According to MACE-MPA-0 (machine-learned potential), Al3B2P3As2 (R3m) (+0.75% biaxial strain in the (0001) plane) has a lowest q = 0 optical phonon frequency ν_opt (minus sign if imaginary) of 65.14 cm-1. At the HISS level, Al1 Cu2 Si2 (P-3m1) shows a calculated VBM–CBM gap of 0.00 eV. At the PBEsol level, Cs1 F6 Rb1 Te1 (P3) shows a Hill shear modulus of 8.71 GPa, a Hill Young's modulus E_H of 23.02 GPa, an elastic stiffness c11 of 34.18 GPa, an elastic stiffness c12 of 19.30 GPa and an elastic stiffness c13 of 15.20 GPa. According to r2SCAN, Cr1 F6 Pb1 (R-3) has a magnetic moment per atom of 0.25 Bohr magnetons per atom. At the PBEsol level, As2 Ba2 Ca2 O1 (I4/mmm) shows a formation enthalpy of -1.76 eV per atom. According to PET-OMAD-S (machine-learned potential), Ca1 Mg6 N6 Sr2 (P-31m) has a bulk modulus of 97 GPa. At the mBEEF level, Co1 Sm3 Sn1 (Pm-3m) (at the lattice parameters of La3CoSn) (remark: doubtful) shows a magnetic moment per atom of 3.42 Bohr magnetons per atom. According to PET-MAD-S 1.6 (machine-learned potential), Al4 N3 P1 (Cm) has a formation enthalpy of -1.12 eV per atom.